* SiH2SiH2 adsorbed on Si-terminated tetragonal WSi2(112): rev-vdW-DF2 (remark: some starts fell apart, so it may be short-lived) net charge of the adsorbed species by Bader analysis 0.07 e, adsorbate-induced work function change, one adsorbate per 1.24 nm² 0.01 eV, top harmonic vibrational frequency of the adsorbed species 2122 cm^-1
* fluorinated α-Al2O3(0001) (15.3 bridging F/nm²) with adsorbed WCl5, 0.73 intact molecules per nm²: r2SCAN+rVV10 net charge of the adsorbed species by Bader partitioning 0.03 e, E_vac(after adsorption) − E_vac(before adsorption) 0.12 eV, adsorbate magnetic moment, Hirshfeld spin analysis, magnitude 1.00 μ_B
* MeOH adsorbed on dried amorphous SiO2, with strained, exposed Si and 1.4 free OH per nm², 0.69 intact molecules per nm²: r2SCAN+rVV10 (remark: one small patch, and a learned potential made the glass; the surface is metastable, as it has a lower form) net charge of the adsorbed species by Bader partitioning 0.03 e, E_vac(after adsorption) − E_vac(before adsorption) -0.83 eV
* AlCl3 adsorbed on the clean Au(111) surface, 0.86 intact molecules per nm²: r2SCAN+rVV10 (remark: the real surface's reconstruction is left out) net charge of the adsorbed species by Bader partitioning 0.08 e, ΔWF on adsorption 0.57 eV
* Al(CH3)3F on the γ-TiAl(110) surface terminated by Al: rev-vdW-DF2 net charge of the adsorbed species by Bader analysis -0.97 e, adsorbate-induced work function change, one adsorbate per 1.37 nm² 0.59 eV, top harmonic vibrational frequency of the adsorbed species 2997 cm^-1
* EtCOOH adsorbed on bare Rh(111), 1.01 intact molecules per nm²: r2SCAN+rVV10 net charge of the adsorbed species by Bader partitioning 0.01 e, ΔWF on adsorption -1.03 eV
* HI adsorbed on bare NiSi(010), in the setting Pnma, whose b is the shortest axis, coverage 0.89 per nm², intact: r2SCAN+rVV10 (remark: the thin slab distorts; at best metastable, as a reacted form is lower in r2SCAN+rVV10) net charge of the adsorbed species by Bader partitioning 0.06 e, ΔWF on adsorption -0.46 eV
* HfCp(NMe2)3 adsorbed on fluorinated monoclinic HfO2(001), with 7.6 bridging F per nm², 0.95 intact molecules per nm²: r2SCAN+rVV10 (remark: one of several forms of this termination; the surface is metastable, as it has a lower form) net charge of the adsorbed species by Bader partitioning 0.27 e, E_vac(after adsorption) − E_vac(before adsorption) -1.11 eV
* acac adsorbed on Ru(10-15), acac: acetylacetonate: rev-vdW-DF2 net charge of the adsorbed species by Bader analysis -0.77 e, adsorbate-induced work function change, one adsorbate per 1.35 nm² -0.25 eV, top harmonic vibrational frequency of the adsorbed species 3052 cm^-1
* adsorbed CHNH2 on Al-terminated Al3Ti(110): rev-vdW-DF2 net charge of the adsorbed species by Bader analysis -1.41 e, adsorbate-induced work function change, one adsorbate per 1.4 nm² -0.44 eV, top harmonic vibrational frequency of the adsorbed species 3345 cm^-1
* H2S/MgO(100), clean surface, 0.71 intact molecules per nm²: r2SCAN+rVV10 (remark: at best metastable, as a reacted form is lower in r2SCAN+rVV10) net charge of the adsorbed species by Bader partitioning -0.10 e, E_vac(after adsorption) − E_vac(before adsorption) 0.24 eV
* Ta(CH3C(CH2)(CH3)N)(N(CH3)2)3 adsorbed on Al-terminated Al3Ta(110): rev-vdW-DF2 (remark: some starts fell apart, so it may be short-lived) net charge of the adsorbed species by Bader analysis -2.07 e, adsorbate-induced work function change, one adsorbate per 1.86 nm² -0.55 eV, top harmonic vibrational frequency of the adsorbed species 3043 cm^-1
* CH2CNCH2 adsorbed on Al-terminated RuAl(100): rev-vdW-DF2 net charge of the adsorbed species by Bader analysis -2.31 e, adsorbate-induced work function change, one adsorbate per 1.07 nm² 0.44 eV, top harmonic vibrational frequency of the adsorbed species 3039 cm^-1
* CH2CNHCH adsorbed on the Co (0001) facet: rev-vdW-DF2 net charge of the adsorbed species by Bader analysis -0.74 e, adsorbate-induced work function change, one adsorbate per 0.85 nm² -0.97 eV, top harmonic vibrational frequency of the adsorbed species 3307 cm^-1
* CO2/h-BN (freestanding monolayer), 0.74 intact molecules per nm²: r2SCAN+rVV10 net charge of the adsorbed species by Bader partitioning -0.01 e, E_vac(after adsorption) − E_vac(before adsorption) 0.00 eV
* iPrOH adsorbed on bare Si(100), with buckled dimers (p(2×2)), 0.85 intact molecules per nm²: r2SCAN+rVV10 net charge of the adsorbed species by Bader partitioning -0.07 e, E_vac(after adsorption) − E_vac(before adsorption) -1.01 eV
* adsorbed CHCHCHCC on Si-terminated CoSi2(111): rev-vdW-DF2 net charge of the adsorbed species by Bader analysis -2.27 e, adsorbate-induced work function change, one adsorbate per 1.12 nm² -0.44 eV, top harmonic vibrational frequency of the adsorbed species 3056 cm^-1
* SiCl adsorbed on Si-terminated tetragonal MoSi2(112) precovered with 14.5 O per nm², 1.24 nm² cell: rev-vdW-DF2 (remark: the surface itself rearranges; the layer rearranges into a higher form than its reference, and a lower one may exist; the layer has a lower arrangement that the search missed; may include a further rebuilding of the surface) net charge of the adsorbed species by Bader analysis 0.11 e, adsorption-induced work function shift Δφ -0.14 eV, top harmonic vibrational frequency of the adsorbed species 483 cm^-1
* Al(CH3)F adsorbed on the Mo (111) facet: rev-vdW-DF2 (remark: some starts fell apart, so it may be short-lived) net charge of the adsorbed species by Bader analysis -0.11 e, adsorbate-induced work function change, one adsorbate per 1.2 nm² -0.08 eV, top harmonic vibrational frequency of the adsorbed species 2949 cm^-1
* SiCl2CH2CHCH2 adsorbed on Si-terminated IrSi(011) (axes b < a < c): rev-vdW-DF2 (remark: some starts fell apart, so it may be short-lived) net charge of the adsorbed species by Bader analysis -0.90 e, adsorbate-induced work function change, one adsorbate per 1.57 nm² -0.24 eV, top harmonic vibrational frequency of the adsorbed species 2978 cm^-1
* Ir(cyclo[C(CH2)CHCHCHCH])(chd) adsorbed on Ir(111), chd: 1,3-cyclohexadiene: rev-vdW-DF2 net charge of the adsorbed species by Bader analysis 0.08 e, adsorbate-induced work function change, one adsorbate per 1.61 nm² -1.31 eV, top harmonic vibrational frequency of the adsorbed species 3078 cm^-1
* NMe3 adsorbed on bare W(110), 0.88 intact molecules per nm²: r2SCAN+rVV10 net charge of the adsorbed species by Bader partitioning 0.00 e, ΔWF on adsorption -1.10 eV
* HCl on the Ge(100)-(2×1):H surface, one H on every dimer atom, 0.78 intact molecules per nm²: r2SCAN+rVV10 net charge of the adsorbed species by Bader partitioning -0.04 e, E_vac(after adsorption) − E_vac(before adsorption) 0.10 eV
* AlMe2(OiPr) adsorbed on a free monolayer of MoS2, with one top S in 16 missing, 0.72 intact molecules per nm²: r2SCAN+rVV10 net charge of the adsorbed species by Bader partitioning 0.03 e, E_vac(after adsorption) − E_vac(before adsorption) 0.11 eV
* CO2 on O-terminated TiN(111), with 1 ML O in the next-layer N sites and 1/3 of the O atoms capped by H, 1.08 intact molecules per nm²: r2SCAN+rVV10 (remark: an idealized termination) net charge of the adsorbed species by Bader partitioning -0.01 e, ΔWF on adsorption 0.01 eV
* Cp adsorbed on Al/Ni-terminated NiAl(110) precovered with 2.4 Ni(Cp) per nm², 1.64 nm² cell: rev-vdW-DF2 net charge of the adsorbed species by Bader analysis -0.94 e, adsorption-induced work function shift Δφ -0.12 eV, top harmonic vibrational frequency of the adsorbed species 3132 cm^-1
* Ti(CH3)Cp2 adsorbed on Si-terminated C54-TiSi2(111): rev-vdW-DF2 (remark: some starts fell apart, so it may be short-lived) net charge of the adsorbed species by Bader analysis 0.31 e, adsorbate-induced work function change, one adsorbate per 1.82 nm² -0.67 eV, top harmonic vibrational frequency of the adsorbed species 3159 cm^-1
* SiH3(NiPr2) on a distorted clean cubic TaN(100) surface, 0.65 intact molecules per nm²: r2SCAN+rVV10 (remark: the thin slab distorts; the surface is metastable, as it has a lower form; at best metastable, as a reacted form is lower in r2SCAN+rVV10) net charge of the adsorbed species by Bader partitioning 0.16 e, ΔWF on adsorption -0.33 eV
* CH2C(O)N adsorbed on the Cu (111) facet: rev-vdW-DF2 net charge of the adsorbed species by Bader analysis -1.21 e, adsorbate-induced work function change, one adsorbate per 0.9 nm² 0.12 eV, top harmonic vibrational frequency of the adsorbed species 3104 cm^-1